Computed values

SnSiO₄ (No. 20), +2.4% uniaxial strain along [100] by PBE => energy relative to the unstrained structure 0.453 meV/atom, applied uniaxial stress (σ > 0 for tension) 0.536 GPa
HgTe (mercury(II) telluride) (No. 216), +1.6% uniaxial strain along [110], other dimensions held by LDA => energy relative to the unstrained structure 1.871 meV/atom, applied uniaxial stress (σ > 0 for tension) 1.082 GPa
3C-SiC (F-43m), -1.5% biaxial strain in the (110) plane by PBEsol+D3(BJ) => energy relative to the unstrained structure 8.679 meV/atom, mean in-plane stress σ∥ (positive = tensile) -9.040 GPa
hexagonal LaCl3 (P63/m), +3.6% biaxial strain in the (0001) plane by PBE => energy relative to the unstrained structure 6.072 meV/atom, mean in-plane stress σ∥ (positive = tensile) 0.983 GPa
SnGe4 (R3m), +1.2% biaxial strain in the (010) plane by MACE-MPA-0 (machine-learned potential) => energy relative to the unstrained structure 2.578 meV/atom, mean in-plane stress σ∥ (positive = tensile) 1.327 GPa
HfPtSi (No. 216), +2% biaxial strain in the (110) plane by PET-MAD-S 1.6 (machine-learned potential) => energy relative to the unstrained structure 12.38 meV/atom, mean in-plane stress σ∥ (positive = tensile) 5.143 GPa
In₂Ga₂P₃Sb (No. 38), +1% biaxial strain in the (010) plane by PBEsol => energy relative to the unstrained structure 1.847 meV/atom, mean in-plane stress σ∥ (positive = tensile) 1.250 GPa
Mo₁₂Pt₂AgAl (No. 10), -1% biaxial strain in the (010) plane by EAM (force field) => energy relative to the unstrained structure 4.709 meV/atom, mean in-plane stress σ∥ (positive = tensile) -4.704 GPa
rock salt sodium hydride, -2.4% uniaxial strain along [001] by PBE+D3(BJ) => energy relative to the unstrained structure 1.309 meV/atom, applied uniaxial stress (σ > 0 for tension) -1.327 GPa
WMoS4 (P-6m2), -1% biaxial strain in the (0001) plane by PET-OMat-S+D3(BJ) (machine-learned potential) => energy relative to the unstrained structure 3.014 meV/atom, mean in-plane stress σ∥ (positive = tensile) -2.811 GPa
Ta2O5 (Cmmm), +2.25% biaxial strain in the (001) plane, other dimensions held by PBE => energy relative to the unstrained structure 22.56 meV/atom, mean in-plane stress σ∥ (positive = tensile) 11.06 GPa
In₇P₅As₂ (No. 160), -1.2% uniaxial strain along [0001] by MACE-MPA-0 (machine-learned potential) => energy relative to the unstrained structure 1.153 meV/atom, applied uniaxial stress (σ > 0 for tension) -1.118 GPa
In2Ga2N3As (Pm), +1.5% uniaxial strain along [100], other dimensions held by PET-OMAD-S (machine-learned potential) => energy relative to the unstrained structure 2.351 meV/atom, applied uniaxial stress (σ > 0 for tension) 3.098 GPa
T′-La-438, +2% biaxial strain in the (100) plane by PBE => energy relative to the unstrained structure 7.586 meV/atom, mean in-plane stress σ∥ (positive = tensile) 4.356 GPa
Li₄NbO₄ (No. 87), +1% biaxial strain in the (001) plane by PBEsol => energy relative to the unstrained structure 0.871 meV/atom, mean in-plane stress σ∥ (positive = tensile) 1.406 GPa
Pt8GeSi7 (Pm), +1.2% biaxial strain in the (001) plane by SevenNet-0 (machine-learned potential) => energy relative to the unstrained structure 1.717 meV/atom, mean in-plane stress σ∥ (positive = tensile) 1.439 GPa
κ-Co3AlC (Pm-3m), +3% shear strain between [110] and [001] by PBEsol => energy relative to the unstrained structure 2.761 meV/atom, τ_shear 2.951 GPa
NaLiTaNbO₆ (No. 146), -1.5% biaxial strain in the (11-20) plane by PET-OMAD-S (machine-learned potential) => energy relative to the unstrained structure 3.941 meV/atom, mean in-plane stress σ∥ (positive = tensile) -3.807 GPa
BaAuInAs₂ (No. 156), -1.5% uniaxial strain along [0001] by rev-vdW-DF2 => energy relative to the unstrained structure 1.129 meV/atom, applied uniaxial stress (σ > 0 for tension) -0.852 GPa
Au₂AgSn (No. 38), +3% uniaxial strain along [001] by MACE-MPA-0 (machine-learned potential) => energy relative to the unstrained structure 1.137 meV/atom, applied uniaxial stress (σ > 0 for tension) 0.581 GPa
ZrTi₃O₈ (No. 12), +2% biaxial strain in the (001) plane, other dimensions held by GFN1-xTB (tight binding) => energy relative to the unstrained structure 8.029 meV/atom, mean in-plane stress σ∥ (positive = tensile) 6.361 GPa
CuPt-ordered GaAlAs₂, +2% biaxial strain in the (0001) plane by GFN1-xTB (tight binding) => energy relative to the unstrained structure 6.623 meV/atom, mean in-plane stress σ∥ (positive = tensile) 2.254 GPa
InGa3Al2N6 (Cm), +2.25% shear strain between [100] and [010] by PET-OMat-S (machine-learned potential) => energy relative to the unstrained structure 1.837 meV/atom, τ_shear 2.195 GPa
Si₃H (No. 164), -1% biaxial strain in the (0001) plane by LDA => energy relative to the unstrained structure 2.191 meV/atom, mean in-plane stress σ∥ (positive = tensile) -2.063 GPa